DFT results

r2SCAN with spin–orbit coupling gives silver bismuth ditelluride [#166] (remark: The undoped crystal's own electrons and holes change the coefficient by 10 μV/K or more up to 10²⁰ per cm³ at 300 K, up to 10²⁰ at 600 K and up to 10²¹ at 900 K, and the second set's often at heavier doping and lower temperature too. Those values hang on the overlap, and on giving electrons and holes the same relaxation time. r2SCAN can close a real gap. HSE06 gives these bands a gap of 0.15 eV) an intrinsic carrier density at 300 K of 2.8e+19 cm⁻³, an intrinsic carrier density at 600 K of 8.2e+19 cm⁻³ and an intrinsic carrier density at 900 K of 1.7e+20 cm⁻³.

r2SCAN with spin–orbit coupling gives Sn₃As₂S₆ [#147] (remark: The undoped crystal's own electrons and holes change the coefficient by 10 μV/K or more up to 10¹⁸ per cm³ at 600 K and up to 10¹⁹ at 900 K, and the second set's often at heavier doping and lower temperature too. Those values hang on the gap, and on giving electrons and holes the same relaxation time. r2SCAN usually makes a gap too narrow. HSE06 gives these bands a gap of 0.76 eV) an intrinsic carrier density at 300 K of 1.9e+15 cm⁻³, an intrinsic carrier density at 600 K of 6.3e+17 cm⁻³ and an intrinsic carrier density at 900 K of 5.5e+18 cm⁻³.

r2SCAN with spin–orbit coupling gives CuScHfS₄ [#74] (remark: The undoped crystal's own electrons and holes change the coefficient by 10 μV/K or more up to 10¹⁸ per cm³ at 300 K, up to 10¹⁹ at 600 K and up to 10²⁰ at 900 K, and the second set's often at heavier doping and lower temperature too. Those values, of which some even have their sign reversed, hang on the gap, and on giving electrons and holes the same relaxation time. r2SCAN usually makes a gap too narrow. HSE06 gives these bands a gap of 0.89 eV) an intrinsic carrier density at 300 K of 2e+17 cm⁻³, an intrinsic carrier density at 600 K of 4.4e+18 cm⁻³ and an intrinsic carrier density at 900 K of 1.7e+19 cm⁻³.

HSE06 with spin–orbit coupling predicts that AuGeSiP3 [Cm] has an intrinsic carrier density at 300 K of 9.7e+18 cm⁻³, an intrinsic carrier density at 600 K of 3.9e+19 cm⁻³ and an intrinsic carrier density at 900 K of 8.5e+19 cm⁻³.

r2SCAN with spin–orbit coupling gives BaTeS₂ [#44] (remark: The undoped crystal's own electrons and holes change the coefficient by 10 μV/K or more up to 10¹⁸ per cm³ at 900 K, and the second set's often at heavier doping and lower temperature too. Those values hang on the gap, and on giving electrons and holes the same relaxation time. r2SCAN usually makes a gap too narrow. HSE06 gives these bands a gap of 1.64 eV) an intrinsic carrier density at 600 K of 2.8e+15 cm⁻³ and an intrinsic carrier density at 900 K of 2e+17 cm⁻³.

HSE06 with spin–orbit coupling predicts that Al₂GeTe [#122] has an intrinsic carrier density at 900 K of 8.7e+15 cm⁻³.

HSE06 with spin–orbit coupling gives TaRhSi [#62] an intrinsic carrier density at 300 K of 5e+20 cm⁻³, an intrinsic carrier density at 600 K of 5.8e+20 cm⁻³ and an intrinsic carrier density at 900 K of 7e+20 cm⁻³.

r2SCAN with spin–orbit coupling gives cubic disilver oxide [#224] (remark: The undoped crystal's own electrons and holes change the coefficient by 10 μV/K or more up to 10¹⁹ per cm³ at 300 K, up to 10²⁰ at 600 K and up to 10²⁰ at 900 K, and the second set's often at heavier doping and lower temperature too. Those values, of which some even have their sign reversed, hang on the gap, and on giving electrons and holes the same relaxation time. r2SCAN usually makes a gap too narrow. HSE06 gives these bands a gap of 0.99 eV) an intrinsic carrier density at 300 K of 1.5e+18 cm⁻³, an intrinsic carrier density at 600 K of 1.4e+19 cm⁻³ and an intrinsic carrier density at 900 K of 4e+19 cm⁻³.

r2SCAN with spin–orbit coupling predicts that iridium(III) fluoride [#167] (remark: The undoped crystal's own electrons and holes change the coefficient by 10 μV/K or more up to 10¹⁸ per cm³ at 900 K, and the second set's often at heavier doping and lower temperature too. Those values hang on the gap, and on giving electrons and holes the same relaxation time. r2SCAN usually makes a gap too narrow. HSE06 gives these bands a gap of 3.11 eV) has an intrinsic carrier density at 900 K of 1.2e+17 cm⁻³.

HSE06 with spin–orbit coupling predicts that ZrTi₂N₄ [#63] has an intrinsic carrier density at 300 K of 1e+20 cm⁻³, an intrinsic carrier density at 600 K of 1.3e+20 cm⁻³ and an intrinsic carrier density at 900 K of 1.7e+20 cm⁻³.

r2SCAN with spin–orbit coupling predicts that CaMg₂SbAs [#156] (remark: The undoped crystal's own electrons and holes change the coefficient by 10 μV/K or more up to 10¹⁸ per cm³ at 900 K, and the second set's often at heavier doping and lower temperature too. Those values hang on the gap, and on giving electrons and holes the same relaxation time. r2SCAN usually makes a gap too narrow. HSE06 gives these bands a gap of 1.36 eV) has an intrinsic carrier density at 600 K of 6.5e+14 cm⁻³ and an intrinsic carrier density at 900 K of 6.2e+16 cm⁻³.

HSE06 with spin–orbit coupling gives SbSiTe₃ [#148] an intrinsic carrier density at 600 K of 2.8e+16 cm⁻³ and an intrinsic carrier density at 900 K of 6e+17 cm⁻³.

r2SCAN with spin–orbit coupling predicts that Bi₂AsS₂ [#12] (remark: The undoped crystal's own electrons and holes change the coefficient by 10 μV/K or more up to 10¹⁹ per cm³ at 300 K, up to 10¹⁹ at 600 K and up to 10²⁰ at 900 K, and the second set's often at heavier doping and lower temperature too. Those values, of which some even have their sign reversed, hang on the gap, and on giving electrons and holes the same relaxation time. r2SCAN usually makes a gap too narrow. HSE06 gives these bands a gap of 0.12 eV) has an intrinsic carrier density at 300 K of 2.6e+18 cm⁻³, an intrinsic carrier density at 600 K of 1.5e+19 cm⁻³ and an intrinsic carrier density at 900 K of 3.7e+19 cm⁻³.

r2SCAN with spin–orbit coupling gives SbTeSe [C2/m] (remark: The undoped crystal's own electrons and holes change the coefficient by 10 μV/K or more up to 10¹⁹ per cm³ at 300 K, up to 10²⁰ at 600 K and up to 10²⁰ at 900 K, and the second set's often at heavier doping and lower temperature too. Those values, of which some even have their sign reversed, hang on the overlap, and on giving electrons and holes the same relaxation time. r2SCAN can close a real gap. HSE06 gives these bands a gap of 0.21 eV) an intrinsic carrier density at 300 K of 8.3e+18 cm⁻³, an intrinsic carrier density at 600 K of 3.1e+19 cm⁻³ and an intrinsic carrier density at 900 K of 8.1e+19 cm⁻³.

r2SCAN with spin–orbit coupling predicts that AgCdGaTe₃ [#8] (remark: The undoped crystal's own electrons and holes change the coefficient by 10 μV/K or more up to 10¹⁹ per cm³ at 600 K and up to 10¹⁹ at 900 K, and the second set's often at heavier doping and lower temperature too. Those values, of which some even have their sign reversed, hang on the gap, and on giving electrons and holes the same relaxation time. r2SCAN usually makes a gap too narrow. HSE06 gives these bands a gap of 0.61 eV) has an intrinsic carrier density at 300 K of 2.3e+16 cm⁻³, an intrinsic carrier density at 600 K of 8.9e+17 cm⁻³ and an intrinsic carrier density at 900 K of 5.3e+18 cm⁻³.

r2SCAN with spin–orbit coupling predicts that Ga4As3N [P-43m] (remark: The undoped crystal's own electrons and holes change the coefficient by 10 μV/K or more up to 10²¹ per cm³ at 300 K, up to 10²¹ at 600 K and up to 10²¹ at 900 K, and the second set's often at heavier doping and lower temperature too. Those values hang on the overlap, and on giving electrons and holes the same relaxation time. r2SCAN can close a real gap. HSE06 gives these bands no gap) has an intrinsic carrier density at 300 K of 1.1e+20 cm⁻³, an intrinsic carrier density at 600 K of 1.3e+20 cm⁻³ and an intrinsic carrier density at 900 K of 1.7e+20 cm⁻³.

r2SCAN with spin–orbit coupling gives SrWN₃ [#1] (remark: The undoped crystal's own electrons and holes change the coefficient by 10 μV/K or more up to 10¹⁸ per cm³ at 900 K, and the second set's often at heavier doping and lower temperature too. Those values hang on the gap, and on giving electrons and holes the same relaxation time. r2SCAN usually makes a gap too narrow. HSE06 gives these bands a gap of 1.92 eV) an intrinsic carrier density at 600 K of 1.9e+15 cm⁻³ and an intrinsic carrier density at 900 K of 2.2e+17 cm⁻³.

r2SCAN with spin–orbit coupling gives CuGaTeSe [#24] (remark: The undoped crystal's own electrons and holes change the coefficient by 10 μV/K or more up to 10¹⁸ per cm³ at 600 K and up to 10¹⁹ at 900 K, and the second set's often at heavier doping and lower temperature too. Those values, of which some even have their sign reversed, hang on the gap, and on giving electrons and holes the same relaxation time. r2SCAN usually makes a gap too narrow. HSE06 gives these bands a gap of 1.09 eV) an intrinsic carrier density at 300 K of 3.1e+14 cm⁻³, an intrinsic carrier density at 600 K of 1.1e+17 cm⁻³ and an intrinsic carrier density at 900 K of 1.2e+18 cm⁻³.

HSE06 with spin–orbit coupling predicts that LiLaGe2 [Pnma] has an intrinsic carrier density at 300 K of 7.9e+20 cm⁻³, an intrinsic carrier density at 600 K of 8.3e+20 cm⁻³ and an intrinsic carrier density at 900 K of 9e+20 cm⁻³.

HSE06 with spin–orbit coupling gives LiP₅ [#33] an intrinsic carrier density at 900 K of 9e+14 cm⁻³.

HSE06 with spin–orbit coupling gives Bi4TeS5 [C2/m] an intrinsic carrier density at 300 K of 1.4e+16 cm⁻³, an intrinsic carrier density at 600 K of 1.7e+18 cm⁻³ and an intrinsic carrier density at 900 K of 1.1e+19 cm⁻³.

r2SCAN with spin–orbit coupling gives Ag₂PdSnF₈ [#2] (remark: The undoped crystal's own electrons and holes change the coefficient by 10 μV/K or more up to 10¹⁸ per cm³ at 900 K, and the second set's often at heavier doping and lower temperature too. Those values hang on the gap, and on giving electrons and holes the same relaxation time. r2SCAN usually makes a gap too narrow. HSE06 gives these bands a gap of 2.94 eV; The holes are so heavy that they may hop rather than move in bands, which the calculation assumes) an intrinsic carrier density at 600 K of 5.4e+15 cm⁻³ and an intrinsic carrier density at 900 K of 5.7e+17 cm⁻³.